{"compound": "ordered AlZr0.5Ti0.5", "space_group": "P4mm", "method": "PET-OMAD-S (machine-learned potential)", "lowest q = 0 optical phonon frequency ν_opt (minus sign if imaginary) [cm⁻¹]": 129.2}
{"compound": "Ta4Ti3", "space_group": "P6/mmm", "method": "PBEsol", "compression modulus [GPa]": 160}
{"compound": "V2CrS6", "space_group": "P-31m", "method": "LDA", "remark": "doubtful: it includes the strain energy of another functional's geometry", "mixing enthalpy with respect to P-3m1 VS2 and P-3m1 CrS2 [meV per atom]": 7.843}
{"compound": "SrPbCl4", "space_group": "P4/mmm", "method": "SevenNet-0 (machine-learned potential)", "c44 [GPa]": 6.89, "ν_VRH": 0.350, "polycrystalline longitudinal sound velocity [km/s]": 3.417, "isotropic aggregate VS [km/s]": 1.641, "θD from elastic constants [K]": 177.7}